- europous sulfate (I41/a, #88): r2SCAN+U, with Eu²⁺ and U = 5 eV r2SCAN+U energy of the lowest unoccupied 4f state 13.2 eV, position of the highest occupied 4f level (r2SCAN+U) 2.4 eV
- LiEuF3 (P63/mmc, #194): r2SCAN+U, with Eu²⁺ and U = 5 eV r2SCAN+U energy of the lowest unoccupied 4f state 15.3 eV, position of the highest occupied 4f level (r2SCAN+U) 4.6 eV
- EuPt3Cu2 (P6/mmm): r2SCAN+U, with Eu²⁺ and U = 5 eV r2SCAN+U energy of the lowest unoccupied 4f state 9.1 eV, position of the highest occupied 4f level (r2SCAN+U) -1.0 eV
- Eu3Cu2P3 (R-3m, #166): r2SCAN+U, with Eu²⁺ and U = 5 eV r2SCAN+U energy of the lowest unoccupied 4f state 9.3 eV, position of the highest occupied 4f level (r2SCAN+U) -0.7 eV